Calculated properties

HfZnZr in I4mm; PBEsol; ΔE_f: -0.17 eV/atom